## Mg2ZnHgSe2Te2 in Amm2
B1WC results
energy relative to the composition-weighted average of Zn₃HgSe₂Te₂ and Mg₃HgSe₂Te₂ in their Amm2 forms: 10.44 meV per atom